| compound | symmetry | system | method | remark | result |
|---|---|---|---|---|---|
| Li5Ni3N3 | P-62m | averaged over orientations, single crystal with fully diffuse surfaces | r2SCAN + a Boltzmann size-effect model | not checked against measurements; its bulk resistivity comes from a calculation that missed its lab check | square-wire resistivity at 295 K (5 nm wide) 497 μΩ cm; square-wire resistivity at 295 K (10 nm wide) 261 μΩ cm; square-wire resistivity at 295 K (20 nm wide) 144 μΩ cm; square-wire resistivity at 295 K (50 nm wide) 74.0 μΩ cm |
| Ce-doped polar orthorhombic ZrO<sub>2</sub> (Pca2₁) with Ce on 6.25% of cation sites | - | (001) film at 0% biaxial strain, one quasi-random Zr30Ce2O64 cell, lowest unconstrained path found for polarization reversal in 32 formula units | r2SCAN+rVV10 | not checked against measurements | switching barrier 32.3 meV per formula unit |
| Au(PF<sub>3</sub>)Cl as a crystalline solid | - | molecular crystal, space group Pnma, 4 formula units per primitive cell | PBE0-D4//rev-vdW-DF2 | the same calculation in rev-vdW-DF2 missed its lab check on differences between like compounds; melting and decomposition are ignored | log10 of the vapor pressure in Pa (0 °C) -2.0; log10 of the vapor pressure in Pa (25 °C) -0.6; log10 of the vapor pressure in Pa (50 °C) 0.5; log10 of the vapor pressure in Pa (100 °C) 2.3; sublimation temperature at a vapor pressure of 1 Torr 366 K |
| tetragonal P42/nmc HfO<sub>2</sub> with Si substituting 6.25% of the cations | - | stress-free, one quasi-random Hf30Si2O64 cell | r2SCAN+rVV10 | the tetragonal cell is distorted, and is tetragonal only on average; the cell is held, and may deform if free | mean Born effective charge of Si 3.87 e; mean Born effective charge of Hf 5.21 e; mean Born effective charge of O -2.57 e |
| baddeleyite-type HfO<sub>2</sub> | - | lanthanum replacing hafnium adjacent to a missing oxygen atom, charge -2, spin 1/2, on the O site with 3 Hf at a mean 2.08 Å, about C1 symmetry, nucleus: Hf with 7 O at 2.05 to 2.24 Å, 3.53 Å from the atom with the most spin | r2SCAN on HSE06 geometries | - | net spin on the atom (in its Voronoi cell) 0.007 electrons |
| CH* → C* + H* on Al/Ir-terminated IrAl(110) | - | - | harmonic transition-state theory on RPBE//rev-vdW-DF2 | the surface itself rearranges | log10 of the forward rate constant in s⁻¹ (200 °C) -2.8; log10 of the forward rate constant in s⁻¹ (300 °C) 0.0; log10 of the forward rate constant in s⁻¹ (400 °C) 1.9; log10 of the backward rate constant in s⁻¹ (300 °C, per site at unit coverages) 4.4 |
| non-crystalline Si<sub>3</sub>N<sub>4</sub> with 4.3 surface NH<sub>2</sub> and 4.3 surface NH per square nanometer | - | (1,3-cyclohexadiene)(p-cymene)ruthenium adsorbed on a full inhibitor layer of acetic acid (bound by AcOH + NH2* → C2H3O2* + NH3; 4.3 per nm²), less one molecule per cell,, 1.16 nm² cell | rev-vdW-DF2//r2SCAN+rVV10 | not checked against measurements; one patch of a glass that a learned potential made; the slab has a lower form | molecular adsorption energy (negative if bound) -0.88 eV |
| quartz (SiO<sub>2</sub>) | P3<sub>2</sub>21, No. 154 | osmium replacing silicon, net spin 2 μB at charge 0 and 3 μB at charge -1, in a metastable form at charge 0 | r²SCAN | such energies were too low in their lab check | vertical emission energy if radiative (electron capture at charge 0) 1.34 eV; vertical photoionization energy (electron release from charge -1) 4.10 eV; vertical emission energy if radiative (hole capture at charge -1) 2.51 eV; vertical photoionization energy (hole release from charge 0) 5.27 eV |
| bare Ru(0001) | - | reaction Hf(NEtMe)4 → C12H31HfN4* + H* (by C-H scission; Hf(NEtMe)4 = tetrakis(ethylmethylamido)hafnium) at a full inhibitor layer of 3-hexyne (bound by hexyne → C6H9* + ½ H2; 3.2 per nm²), less one molecule per cell,, 1.57 nm² cell | optB88-vdW//r2SCAN+rVV10 | not checked against measurements; an unconfirmed saddle | transition-state energy (relative to the separated reactants) 0.10 eV; activation barrier (from the adsorbed state) 1.03 eV; shift of the transition-state energy by the inhibitor (inhibited less uninhibited surface, each at its best site) 2.73 eV |
| RhSi | P213 | off-center C on Si's site | r2SCAN + defect scattering theory | not checked against measurements; only the initial slope, as a whole at.% may add far less | residual resistivity in the dilute limit 95.6 μΩ cm per at.% |
| freestanding (110)-oriented rutile SnO<sub>2</sub> (P42/mnm) film 4 cation layers thick | - | in-plane lattice relaxed, with areas as cut, bare | r2SCAN+rVV10 | not checked against measurements | effective coordination number in cation layer 1 (counted from the surface, mean of both faces) 5.3; effective coordination number in cation layer 2 (counted from the surface, mean of both faces) 6.0 |
| NH<sub>2</sub>(ads) on Cl-precovered Rh(111) with an Cl areal density of 4.0 × 10^14 cm⁻² | - | 1.01 nm² cell | rev-vdW-DF2 | this method missed its lab check on clean surfaces | formation energy (against NH3(g) and H2(g)) -0.38 eV; change in adsorption energy from the clean surface (positive if weaker) 0.10 eV |